{"formula": "Ge2S3Se", "sg": "Cm", "xc": "r²SCAN+D3(BJ)", "conduction-band effective mass [m_e]": 0.60}